Simulation summary

We ran DFT-PBE on PdPtS$_2$ (P$\bar{3}$m1) and found that its formation energy is -0.1 eV/atom.
When NaCuAlS$_3$ (Imm2) is calculated with DFT-PBE, the formation energy is -0.5 eV/atom.
We ran r2SCAN+SOC on LaGaGe (I4$_1$md) and found that its formation energy is -0.9 eV/atom.
When Si$_5$C$_3$Ge$_2$ (R3m) is calculated with AM05 (remark: doubtful: it includes the strain energy of another functional's geometry), the formation energy is 0.8 eV/atom.
We ran rVV10 on B$_2$NSb (P$\bar{3}$m1) and found that its formation energy is 0.6 eV/atom.
We ran r2SCAN+D3(BJ) on β-gallium selenide (P6$_3$/mmc) and found that its formation energy is -0.7 eV/atom. As measured, GaSe (phase not stated) has a formation enthalpy of -161.2 kJ/mol, or -0.8354 eV/atom.
When ordered CdSe$_{0.25}$Te$_{0.75}$ (Pm) is calculated with DFT (LDA) (remark: doubtful: it includes the strain energy of another functional's geometry), the formation energy is -0.4 eV/atom.
We ran SevenNet-l3i5+D3(BJ) (machine-learned potential) on LuScO$_2$Cl$_2$ (P4mm) (remark: doubtful: it relaxed to a cell whose proportions differ from the given one's by over 8%) and found that its formation energy is -3.1 eV/atom.
When copper pyrovanadate (C2/m) is calculated with rSCAN (remark: doubtful: it includes the strain energy of another functional's geometry), the formation energy is -1.9 eV/atom.
We ran r2SCAN+SOC on Ti$_3$NbC$_4$ (P$\bar{4}$3m) and found that its formation energy is -0.3 eV/atom.
When ordered Sn$_{0.0625}$Ge$_{0.9375}$ (P3m1) is calculated with PET-OMat-S (machine-learned potential), the formation energy is 0.0 eV/atom.
When antimony selenide (Pnma) is calculated with PBE+D3(BJ), the formation energy is -0.3 eV/atom. In the lab, Sb2Se3 (Pnma) shows a formation enthalpy of -127.6 kJ/mol (orthorhombic, 298 K).
When In$_3$PSb$_2$ (I4/mmm) is calculated with PET-OMAD-S (machine-learned potential), the formation energy is 0.0 eV/atom.
We ran DFT-PBEsol on Zr$_3$Ge$_3$N$_8$ (R3) and found that its formation energy is -0.7 eV/atom.
When Cs$_2$Mn$_6$O$_7$ (P4$_2$/mnm) is calculated with PBE+U, the formation energy is -1.8 eV/atom.
When Cd3SSeTe (I4mm) is calculated with DFT-PBEsol, the formation energy is -0.4 eV/atom.
When ordered MnGa$_{0.5}$Al$_{0.5}$Pb (P4mm) is calculated with DFT (LDA) (remark: doubtful: it includes the strain energy of another functional's geometry), the formation energy is 0.2 eV/atom.
When Fe$_4$CSi$_3$ (R3) is calculated with DFT (LDA), the formation energy is -0.3 eV/atom.
We ran rSCAN on WCrN (P4/nmm) (remark: doubtful: it includes the strain energy of another functional's geometry) and found that its formation energy is -0.2 eV/atom.
When GaAlAsSb (P3m1) is calculated with DFT-PBE, the formation energy is -0.3 eV/atom.
We ran DFT-PBEsol on SiGa (I$\bar{4}$m2) and found that its formation energy is 0.2 eV/atom.
When PtCo$_3$Si$_4$ (R3) is calculated with PET-OMat-S (machine-learned potential), the formation energy is -0.5 eV/atom.
We ran DFT (r2SCAN) on Na3ScF2Br4 (I4/mmm) and found that its formation energy is -2.4 eV/atom.
When HfW$_2$TaO$_8$ (P2/m) is calculated with DFT-PBEsol, the formation energy is -2.4 eV/atom.